Relaxed structures from a DFT study of Ni on Ga's site at the perfect screw dislocation in GaAs (F-43m)

They can include metastable forms and reference structures, such as a clean host or a free molecule. Learned potentials proposed many of the starting structures, and made any amorphous part.

The defect in the dipole's cell (As288Ga287Ni, charge +1, net moment 2 μB), relaxed in r2SCAN:
576
Lattice="21.2493 -19.6576 2.0034 20.655 19.6576 -2.0062 0 0 16.0337" pbc="T T T"
Ga 30.112 10.23 -0.979
As 27.781 9.462 -0.757
Ga 13.837 6.893 -0.676
As 13.842 9.348 -0.748
As 25.462 6.197 -0.566
Ga 16.153 10.188 -0.598
Ga 23.122 10.266 -0.57
As 16.15 12.645 -0.564
Ga 25.431 13.558 -0.596
As 18.508 6.128 -0.504
Ga 20.816 6.972 -0.489
As 20.809 9.425 -0.531
As 23.115 12.72 -0.508
Ga 18.461 13.483 -0.474
Ga 18.534 3.677 -0.359
As 18.436 15.935 -0.326
Ga 20.737 16.787 -0.296
Ga 40.719 0.401 0.029
As 20.66 19.235 -0.031
Ga 5.79 0.48 0.114
As 25.71 -3.653 0.402
Ga 14.123 -2.955 0.385
As 5.689 2.92 0.388
Ga 35.951 3.59 0.433
Ga 28.039 -2.851 0.495
As 33.68 2.613 0.581
Ga 8.005 3.693 0.624
As 11.855 -3.884 0.694
As 8.01 6.16 0.737
As 30.405 -6.937 0.844
Ga 11.814 -6.299 0.771
Ga 31.308 6.937 0.887
As 10.336 9.403 0.985
As 31.294 9.396 0.972
As 9.463 -6.974 1.116
Ga 10.33 6.939 1.065
Ga 32.706 -6.105 1.184
As 28.962 6.206 1.198
Ga 12.664 10.186 1.202
As 32.682 -3.6 1.254
As 12.727 2.783 1.332
Ga 28.897 3.77 1.257
Ga 26.615 10.281 1.286
As 15.016 6.093 1.373
Ga 24.293 7.006 1.449
As 17.322 9.384 1.422
As 24.295 9.458 1.419
As 26.617 12.74 1.36
Ga 14.974 13.478 1.416
Ga 7.043 -2.77 1.527
Ga 15.028 3.635 1.522
As 21.985 6.162 1.524
Ga 17.328 6.928 1.475
Ga 19.634 10.222 1.474
As 19.625 12.676 1.523
Ga 21.934 13.518 1.52
As 4.742 -3.641 1.583
Ga 35.016 -2.829 1.562
As 26.618 2.941 1.579
As 10.714 -0.57 1.662
As 19.706 2.854 1.682
Ga 22.002 3.71 1.664
As 21.901 15.969 1.678
As 34.848 -0.368 1.834
Ga 12.946 0.368 1.92
Ga 26.641 0.518 1.93
As 17.502 -0.453 2.027
As 24.389 -0.394 1.998
Ga 2.283 0.437 2.004
Ga 19.791 0.407 1.975
Ga 37.195 0.381 2.025
As 6.96 -0.335 2.096
As 20.006 -16.806 2.293
Ga 22.31 -15.955 2.309
As 22.205 -3.688 2.299
Ga 17.57 -2.904 2.279
Ga 24.509 -2.843 2.343
As 22.285 -13.501 2.446
As 19.925 -6.987 2.446
As 15.27 -3.754 2.406
As 37.174 2.825 2.383
Ga 4.535 3.727 2.409
Ga 17.625 -12.749 2.49
Ga 24.596 -12.666 2.521
As 17.621 -10.289 2.543
Ga 19.935 -9.446 2.495
Ga 15.281 -6.208 2.54
Ga 22.235 -6.145 2.453
As 15.309 -13.596 2.587
As 24.593 -10.207 2.552
As 26.908 -6.91 2.617
As 29.253 -3.632 2.649
Ga 10.613 -2.917 2.613
Ga 26.906 -9.369 2.686
As 9.177 3.01 2.725
Ga 32.577 3.611 2.659
Ga 12.969 -9.483 2.754
As 12.97 -7.033 2.771
Ga 29.24 -6.117 2.799
As 32.482 6.079 2.822
Ga 30.116 10.239 3.029
Ga 9.077 0.605 3.07
As 11.523 6.108 3.137
As 33.915 -7.013 3.18
Ga 8.291 -6.103 3.185
As 30.172 3.007 3.196
Ga 11.524 3.64 3.232
Ga 27.783 6.997 3.25
Ga 13.839 6.921 3.332
As 13.83 9.384 3.258
As 27.788 9.453 3.255
As 8.316 -3.633 3.361
Ga 31.554 -2.936 3.355
As 25.463 6.197 3.448
Ga 16.148 10.201 3.404
Ga 23.117 10.258 3.439
As 16.14 12.659 3.433
Ga 25.426 13.549 3.405
As 36.208 -3.717 3.541
As 18.5 6.117 3.503
Ga 20.809 6.963 3.52
As 20.805 9.417 3.477
As 23.111 12.712 3.498
Ga 18.455 13.489 3.533
Ga 3.546 -2.834 3.647
As 16.216 2.811 3.586
Ga 25.456 3.753 3.593
Ga 38.52 -2.893 3.693
As 23.168 2.89 3.69
Ga 18.523 3.662 3.65
As 18.427 15.943 3.68
Ga 20.73 16.794 3.715
Ga 29.861 0.746 3.861
As 3.39 -0.396 3.99
As 20.96 -0.424 3.998
As 27.773 -0.391 4.001
As 38.46 -0.444 3.95
Ga 16.263 0.373 3.971
Ga 23.233 0.444 3.968
Ga 33.963 0.41 4.043
Ga 40.753 0.406 4.002
As 20.646 19.242 3.992
As 13.937 -0.484 4.071
Ga 5.656 0.436 4.076
As 23.482 -16.772 4.288
Ga 18.83 -15.993 4.327
As 18.736 -3.728 4.298
Ga 21.034 -2.874 4.271
Ga 18.761 -6.183 4.444
As 25.681 -3.653 4.419
Ga 14.078 -2.928 4.391
As 5.711 2.904 4.397
Ga 36.007 3.643 4.45
As 18.804 -13.539 4.473
As 25.762 -13.477 4.532
Ga 21.116 -12.698 4.459
As 21.105 -10.241 4.501
Ga 23.419 -9.407 4.54
As 16.453 -7.024 4.529
As 23.406 -6.947 4.484
Ga 28 -2.856 4.536
As 31.742 -0.601 4.477
Ga 14.152 -12.768 4.633
Ga 16.459 -9.479 4.563
Ga 25.72 -6.118 4.58
As 33.693 2.804 4.632
Ga 28.076 -12.661 4.704
As 14.146 -10.316 4.709
As 28.076 -10.207 4.712
As 11.745 -3.666 4.679
Ga 7.998 3.828 4.684
Ga 11.761 -6.151 4.771
As 7.988 6.25 4.761
Ga 30.403 -9.434 4.941
As 30.413 -6.976 4.862
Ga 31.3 6.93 4.891
As 10.339 9.407 4.998
As 31.291 9.391 4.975
As 9.453 -6.955 5.131
Ga 10.334 6.948 5.073
Ga 32.768 -6.304 5.19
As 28.967 6.168 5.219
Ga 12.667 10.175 5.247
As 32.815 -3.882 5.272
Ga 28.933 3.718 5.342
Ga 26.604 10.284 5.286
As 12.72 2.733 5.37
As 15.009 6.076 5.376
As 17.318 9.383 5.424
As 24.289 9.455 5.427
As 26.602 12.735 5.368
Ga 14.987 13.445 5.445
Ga 7.061 -2.813 5.502
Ga 15.025 3.611 5.537
As 21.981 6.16 5.532
Ga 17.322 6.923 5.481
Ga 24.288 7.003 5.461
Ga 19.632 10.222 5.479
As 19.626 12.678 5.527
Ga 21.938 13.523 5.525
As 4.746 -3.657 5.584
Ga 35.091 -2.943 5.582
As 26.624 2.92 5.598
Ga 9.04 0.552 5.676
As 19.702 2.853 5.689
Ga 21.999 3.709 5.676
As 21.909 15.977 5.681
As 35.153 -0.495 5.938
As 17.5 -0.461 5.974
As 6.832 -0.393 6.028
As 24.365 -0.396 6.019
Ga 2.284 0.438 6.049
Ga 19.78 0.404 5.951
Ga 37.4 0.381 6.024
Ga 26.625 0.487 5.972
Ga 12.852 0.328 6.135
As 20.01 -16.805 6.294
Ga 22.313 -15.961 6.311
As 22.195 -3.69 6.315
Ga 17.559 -2.909 6.274
As 15.262 -3.763 6.386
Ga 24.494 -2.841 6.367
As 37.205 2.815 6.387
Ga 4.533 3.725 6.391
As 22.288 -13.506 6.452
Ga 17.637 -12.73 6.502
Ga 24.599 -12.669 6.53
Ga 19.937 -9.44 6.507
As 19.923 -6.984 6.461
Ga 15.278 -6.216 6.534
Ga 22.232 -6.146 6.467
As 15.322 -13.561 6.608
As 17.625 -10.276 6.557
As 24.587 -10.214 6.56
As 26.896 -6.942 6.621
As 29.231 -3.685 6.638
Ga 12.964 -9.485 6.728
Ga 26.905 -9.401 6.689
As 12.96 -7.031 6.718
As 9.17 2.865 6.658
Ga 29.219 -6.148 6.8
Ga 10.611 -3.018 6.826
Ga 32.447 3.645 6.764
As 32.467 6.106 6.843
As 31.693 -0.645 7.01
Ga 30.11 10.23 7.035
As 10.698 -0.593 7.085
As 11.507 6.098 7.142
Ga 8.27 -6.112 7.204
Ga 31.581 -3.074 7.185
Ga 11.479 3.636 7.208
Ga 27.767 7.019 7.24
As 27.778 9.464 7.249
As 33.92 -7.03 7.258
As 30.13 2.856 7.293
Ga 13.837 6.887 7.341
As 13.842 9.341 7.27
As 8.274 -3.655 7.4
Ga 16.154 10.181 7.419
Ga 23.119 10.268 7.446
Ga 25.429 13.56 7.416
As 18.505 6.129 7.511
As 25.46 6.189 7.453
Ga 20.814 6.972 7.528
As 20.806 9.426 7.485
As 16.152 12.636 7.455
As 23.112 12.722 7.508
Ga 18.461 13.478 7.544
As 36.226 -3.761 7.593
Ga 3.559 -2.825 7.649
As 16.238 2.818 7.603
Ga 25.466 3.739 7.613
Ga 38.526 -2.907 7.717
As 23.166 2.89 7.7
Ga 18.532 3.677 7.659
As 18.438 15.931 7.695
Ga 20.738 16.786 7.724
Ga 33.854 0.332 7.879
As 38.474 -0.461 8.017
As 3.483 -0.383 8.008
As 20.912 -0.421 8.009
As 27.774 -0.401 7.991
Ga 16.428 0.382 7.974
Ga 23.194 0.444 7.979
Ga 40.75 0.403 8.041
As 20.655 19.233 7.999
As 14.189 -0.505 8.059
Ga 5.788 0.479 8.133
As 23.477 -16.769 8.3
Ga 18.848 -15.987 8.337
As 18.717 -3.722 8.305
Ga 21.014 -2.87 8.279
Ga 29.983 0.554 8.312
As 25.688 -3.668 8.421
Ga 14.124 -2.955 8.401
As 5.688 2.919 8.405
Ga 35.995 3.612 8.443
As 18.813 -13.536 8.48
As 25.765 -13.477 8.543
Ga 21.122 -12.698 8.465
As 21.108 -10.244 8.509
Ga 23.42 -9.409 8.55
As 16.439 -7.015 8.54
As 23.406 -6.953 8.493
Ga 18.749 -6.178 8.453
Ga 27.997 -2.827 8.516
Ga 14.141 -12.745 8.649
Ga 16.45 -9.471 8.574
Ga 25.719 -6.124 8.584
As 33.682 2.737 8.604
Ga 8.003 3.69 8.641
Ga 28.071 -12.641 8.748
As 14.127 -10.284 8.718
As 28.076 -10.191 8.738
As 11.855 -3.884 8.71
Ga 11.814 -6.299 8.787
As 8.009 6.156 8.756
As 30.407 -6.964 8.869
Ga 31.292 6.961 8.909
Ga 30.409 -9.428 8.955
As 10.335 9.393 9.007
As 31.295 9.415 8.991
As 9.462 -6.973 9.13
Ga 10.328 6.932 9.085
Ga 32.725 -6.187 9.215
As 28.946 6.251 9.212
Ga 12.667 10.162 9.23
As 32.73 -3.713 9.301
Ga 28.951 3.829 9.276
Ga 26.612 10.29 9.294
As 12.726 2.783 9.351
As 15.015 6.093 9.393
As 17.321 9.384 9.443
As 24.294 9.462 9.433
As 26.616 12.746 9.372
Ga 14.98 13.449 9.448
Ga 7.041 -2.77 9.544
Ga 15.027 3.635 9.54
As 21.984 6.163 9.541
Ga 17.328 6.928 9.493
Ga 24.293 7.009 9.463
Ga 19.633 10.222 9.492
As 19.623 12.676 9.544
Ga 21.933 13.518 9.538
As 4.739 -3.64 9.599
Ga 35.057 -2.937 9.592
As 26.663 2.909 9.593
As 10.714 -0.57 9.678
As 19.704 2.855 9.701
Ga 22.001 3.71 9.684
As 21.897 15.969 9.699
As 34.948 -0.495 9.91
Ga 12.947 0.368 9.938
Ga 26.612 0.445 9.943
As 24.345 -0.396 10.017
Ga 2.28 0.436 10.028
Ga 19.784 0.409 10.003
Ga 37.258 0.371 10.02
As 17.497 -0.452 10.05
As 6.958 -0.336 10.115
As 20.016 -16.806 10.308
Ga 22.317 -15.954 10.325
As 22.191 -3.693 10.314
Ga 17.569 -2.903 10.299
As 15.27 -3.752 10.424
Ga 24.488 -2.839 10.356
As 37.182 2.812 10.396
Ga 4.534 3.726 10.428
As 22.287 -13.5 10.463
Ga 17.633 -12.742 10.507
Ga 24.597 -12.667 10.538
Ga 19.935 -9.446 10.512
As 19.921 -6.989 10.464
Ga 22.229 -6.148 10.47
As 15.316 -13.582 10.603
As 17.621 -10.285 10.56
As 24.592 -10.208 10.569
As 26.907 -6.915 10.63
Ga 15.281 -6.205 10.558
As 29.263 -3.639 10.634
Ga 10.614 -2.916 10.629
Ga 26.904 -9.372 10.703
As 9.176 3.01 10.743
Ga 32.497 3.648 10.736
Ga 12.971 -9.475 10.773
As 12.971 -7.027 10.789
Ga 29.234 -6.111 10.807
As 32.487 6.108 10.837
Ga 30.038 0.616 10.882
Ga 30.118 10.25 11.048
Ga 9.077 0.604 11.087
As 33.923 -7.047 11.22
Ga 8.292 -6.102 11.2
As 30.141 3.02 11.228
As 11.522 6.106 11.158
Ga 31.581 -2.962 11.332
Ga 11.523 3.638 11.251
Ga 27.77 7.04 11.255
As 13.831 9.379 11.289
As 27.782 9.484 11.269
As 8.317 -3.632 11.377
Ga 13.839 6.918 11.356
Ga 16.149 10.196 11.43
Ga 25.428 13.547 11.422
As 18.5 6.118 11.522
As 25.465 6.199 11.457
Ga 20.81 6.965 11.536
As 20.806 9.418 11.494
Ga 23.118 10.26 11.455
As 16.141 12.653 11.469
As 23.112 12.712 11.515
As 36.218 -3.755 11.591
As 16.215 2.812 11.605
Ga 25.474 3.747 11.568
Ga 18.453 13.49 11.556
Ga 38.518 -2.904 11.717
Ga 3.544 -2.836 11.666
As 23.178 2.895 11.704
Ga 18.522 3.663 11.669
As 18.42 15.943 11.709
Ga 20.723 16.792 11.738
As 27.938 -0.327 11.926
As 38.433 -0.458 11.994
As 3.387 -0.397 12.012
As 20.963 -0.42 12.026
Ga 16.262 0.374 11.993
Ga 23.236 0.449 11.992
Ga 40.731 0.399 12.034
As 20.632 19.24 12.019
As 31.739 -0.6 12.15
As 13.937 -0.482 12.091
Ga 33.983 0.342 12.058
Ga 5.654 0.436 12.096
As 23.48 -16.773 12.308
Ga 18.836 -15.998 12.343
As 18.739 -3.725 12.317
Ga 21.037 -2.871 12.29
As 25.693 -3.642 12.414
Ga 14.08 -2.926 12.41
As 5.71 2.904 12.415
As 18.806 -13.542 12.49
As 25.761 -13.478 12.55
Ga 21.118 -12.699 12.476
As 21.106 -10.241 12.518
As 16.456 -7.02 12.547
As 23.41 -6.943 12.498
Ga 18.763 -6.179 12.462
Ga 27.992 -2.772 12.47
Ga 36.009 3.632 12.468
Ga 16.463 -9.474 12.581
Ga 23.42 -9.403 12.556
Ga 25.724 -6.105 12.588
As 33.709 2.766 12.613
Ga 14.158 -12.758 12.653
Ga 28.074 -12.661 12.721
As 14.151 -10.308 12.726
As 28.074 -10.208 12.729
As 11.746 -3.662 12.697
Ga 7.998 3.83 12.702
Ga 11.763 -6.146 12.789
As 7.988 6.253 12.779
As 30.408 -6.974 12.872
Ga 31.306 6.942 12.909
Ga 30.399 -9.431 12.957
As 10.338 9.415 13.014
As 31.297 9.401 12.995
As 9.455 -6.946 13.149
Ga 10.333 6.954 13.091
Ga 32.759 -6.301 13.212
As 28.958 6.229 13.217
As 32.806 -3.887 13.277
Ga 28.924 3.797 13.257
Ga 12.662 10.191 13.271
Ga 26.605 10.286 13.31
As 12.72 2.734 13.389
As 15.011 6.075 13.398
As 17.321 9.381 13.446
As 24.291 9.456 13.444
As 26.603 12.737 13.389
Ga 7.062 -2.813 13.518
As 21.984 6.162 13.549
Ga 17.323 6.922 13.501
Ga 24.291 7.004 13.469
Ga 19.635 10.223 13.498
As 19.628 12.678 13.546
Ga 14.975 13.466 13.469
Ga 21.94 13.522 13.543
As 4.748 -3.658 13.601
Ga 35.069 -2.916 13.6
As 26.642 2.944 13.591
Ga 15.025 3.611 13.556
Ga 9.041 0.552 13.693
As 19.705 2.854 13.705
Ga 22.002 3.711 13.682
As 21.911 15.976 13.698
Ga 26.716 0.503 13.876
As 17.504 -0.458 13.996
As 6.834 -0.393 14.045
As 24.437 -0.383 14.019
Ga 19.785 0.406 13.975
As 35.044 -0.493 14.056
Ga 2.274 0.437 14.07
Ga 37.309 0.355 14.066
Ga 12.85 0.328 14.153
As 20.003 -16.811 14.317
Ga 22.307 -15.964 14.331
As 22.215 -3.68 14.33
Ga 17.563 -2.906 14.293
As 15.265 -3.759 14.405
Ga 24.52 -2.831 14.368
As 37.185 2.801 14.414
Ga 4.531 3.726 14.409
As 22.286 -13.508 14.471
Ga 17.638 -12.732 14.519
Ga 24.597 -12.668 14.548
Ga 19.941 -9.437 14.524
As 19.931 -6.98 14.477
Ga 22.242 -6.138 14.481
As 15.325 -13.568 14.622
As 17.628 -10.276 14.573
As 24.588 -10.212 14.576
As 26.897 -6.934 14.631
Ga 15.281 -6.212 14.552
As 29.21 -3.664 14.601
Ga 12.969 -9.478 14.745
Ga 26.905 -9.394 14.704
As 12.964 -7.025 14.735
As 31.775 -0.572 14.664
As 9.171 2.866 14.674
Ga 29.217 -6.126 14.804
Ga 10.611 -3.017 14.843
Ga 32.549 3.61 14.753
As 32.479 6.086 14.85
Ga 31.529 -2.981 15.12
As 10.697 -0.592 15.103
Ga 8.27 -6.11 15.223
As 30.133 3.018 15.228
Ga 11.479 3.639 15.225
As 11.508 6.102 15.158
As 33.909 -7.011 15.284
Ga 29.83 0.653 15.309
Ga 27.775 7.017 15.264
As 8.274 -3.654 15.418
As 36.197 -3.738 15.621
As 16.24 2.817 15.62
Ga 25.456 3.75 15.588
Ga 38.501 -2.898 15.741
Ga 3.561 -2.827 15.666
As 23.167 2.892 15.71
Ni 33.688 0.262 15.905
As 3.487 -0.383 16.022
As 20.946 -0.416 16.022
As 27.818 -0.399 16.034
Ga 16.427 0.382 15.992
Ga 23.241 0.445 15.979
As 14.188 -0.505 16.076
As 38.434 -0.455 16.05
As 23.474 -16.77 16.319
As 18.728 -3.718 16.322
Ga 21.029 -2.866 16.293
Ga 18.828 -15.997 16.357
As 18.808 -13.542 16.498
Ga 21.118 -12.7 16.483
As 21.11 -10.243 16.526
As 23.414 -6.946 16.509
Ga 18.755 -6.175 16.469
As 25.766 -13.474 16.56
Ga 16.453 -9.471 16.591
Ga 23.422 -9.405 16.567
As 16.444 -7.014 16.556
Ga 25.73 -6.116 16.598
Ga 14.146 -12.745 16.665
As 14.13 -10.284 16.733
Ga 28.073 -12.634 16.765
As 28.078 -10.182 16.754
Ga 30.41 -9.409 16.969
